ordered Ga$_{0.75}$Al$_{0.25}$P$_{0.5}$As$_{0.5}$ [Cm], (010) surface plane, 8.0 Å thick by MS2 (remark: doubtful: it includes the strain energy of another functional's geometry) => surface energy per unit area 0.8 J m-2
FeCo2 [P-6m2], (11-20) surface, 4.9 Å film by PBEsol => surface energy per unit area 2.7 J m-2
CuAg [C2/m], (001) surface plane, 17.2 Å thick by PBEsol => surface energy per unit area 1.3 J m-2
RuNiGaAl [P4mm], (110) surface, 6.3 Å film by PBE (remark: doubtful: it includes the strain energy of another functional's geometry) => surface energy per unit area 1.6 J m-2
NiLuP [F$\bar{4}$3m], (110) surface plane, 10.2 Å thick by PET-OMat-S+D3(BJ) (machine-learned potential) => surface energy per unit area 1.9 J m-2
hcp Au [P63/mmc], (0001) surface, 12.0 Å film by LDA (remark: doubtful: it includes the strain energy of another functional's geometry) => surface energy per unit area 1.1 J m-2 [observed: Au (Fm-3m): mean surface energy 1.35 J/m²]
Al$_{8}$Co$_{3}$ [C2/m], (100) surface plane, 4.0 Å thick by SevenNet-0 (machine-learned potential) => surface energy per unit area 1.2 J m-2
NbHfCN [P3m1], (11$\bar{2}$0) surface plane, 4.6 Å thick by PBE (remark: doubtful: it includes the strain energy of another functional's geometry) => surface energy per unit area 3.1 J m-2
rock-salt AlAs [Fm-3m], (001) surface, 15.9 Å film by WC (remark: doubtful: it includes the strain energy of another functional's geometry) => surface energy per unit area 0.5 J m-2
ordered Hf$_{0.6}$Zr$_{0.4}$ [C2/m], (001) surface plane, 14.5 Å thick by LDA (remark: doubtful: it includes the strain energy of another functional's geometry) => surface energy per unit area 2.2 J m-2
B2 CoGa [Pm$\bar{3}$m], (110) surface plane, 12.2 Å thick by PET-OMat-S (machine-learned potential) => surface energy per unit area 1.3 J m-2
ordered In$_{0.5}$Sc$_{0.25}$Al$_{0.25}$N [Cm], (010) surface plane, 8.6 Å thick by r2SCAN (remark: doubtful: it includes the strain energy of another functional's geometry) => surface energy per unit area 1.5 J m-2
ordered InP$_{0.8}$Sb$_{0.2}$ [R3m], (11$\bar{2}$0) surface plane, 8.5 Å thick by PBEsol => surface energy per unit area 0.5 J m-2
hcp Y [P63/mmc], (10-11) surface, 8.2 Å film by PBEsol => surface energy per unit area 1.1 J m-2
fluorite-type CoSi$_{2}$, (111) surface plane, 9.2 Å thick by PBEsol => surface energy per unit area 1.8 J m-2
MnP-type IrSi [Pnma], (001) surface plane, 9.5 Å thick by PET-OMat-S (machine-learned potential) => surface energy per unit area 1.9 J m-2
ordered Ge$_{0.5}$Si$_{0.5}$O$_{2}$ [P2$_{1}$2$_{1}$2], (010) surface plane, 7.0 Å thick by PET-OMat-S (machine-learned potential) => surface energy per unit area 1.1 J m-2
AlCu$_{3}$ [Pmmn], (100) surface plane, 8.5 Å thick by LDA (remark: doubtful: it includes the strain energy of another functional's geometry) => surface energy per unit area 1.7 J m-2
h-MgO, (0001) surface plane, 12.7 Å thick by rigid-ion Morse (force field) => surface energy per unit area 0.9 J m-2 [observed: MgO (Fm-3m): surface energy 1.2 J/m² (single crystal, solid-vapour)]
ordered Cd$_{0.5}$Zn$_{0.5}$Se$_{0.5}$Te$_{0.5}$ [R3m], (11$\bar{2}$0) surface plane, 6.4 Å thick by PBEsol => surface energy per unit area 0.4 J m-2
ordered AlP$_{0.75}$As$_{0.25}$ [Cm], (010) surface plane, 7.8 Å thick by PBE (remark: doubtful: it includes the strain energy of another functional's geometry) => surface energy per unit area 0.9 J m-2
RuZrN$_{2}$ [R$\bar{3}$m], (11$\bar{2}$0) surface plane, 9.9 Å thick by MACE-MPA-0 (machine-learned potential) => surface energy per unit area 1.4 J m-2
FePd [P63/mmc], (10-10) surface, 4.6 Å film by MACE-MPA-0 (machine-learned potential) => surface energy per unit area 1.4 J m-2
Nb$_{3}$CN$_{2}$ [Immm], (010) surface plane, 6.6 Å thick by optB88-vdW (remark: doubtful: it includes the strain energy of another functional's geometry) => surface energy per unit area 1.7 J m-2
Ni$_{2}$YSi$_{2}$ [I4/mmm], (100) surface plane, 7.9 Å thick by LDA => surface energy per unit area 2.2 J m-2
nickeline (NiAs) [P63/mmc], (11-20) surface, 7.2 Å film by PET-OMat-S (machine-learned potential) => surface energy per unit area 1.0 J m-2
zinc-blende ZnO, (110) surface plane, 11.3 Å thick by PBEsol => surface energy per unit area 1.1 J m-2
corundum-type Ga$_{2}$O$_{3}$, (0001) surface plane, 11.2 Å thick by PBEsol => surface energy per unit area 1.1 J m-2
NiS [Fm$\bar{3}$m], (110) surface plane, 13.2 Å thick by PBEsol => surface energy per unit area 0.9 J m-2
SnSi$_{2}$CGe$_{2}$ [P3m1], (11$\bar{2}$0) surface plane, 7.6 Å thick by PBEsol+D3(BJ) (remark: doubtful: it includes the strain energy of another functional's geometry) => surface energy per unit area 1.4 J m-2
InNiAg [I4mm], (100) surface plane, 6.3 Å thick by LDA => surface energy per unit area 1.5 J m-2
L12 Ag$_{3}$Mg, (111) surface plane, 9.4 Å thick by r2SCAN => surface energy per unit area 0.9 J m-2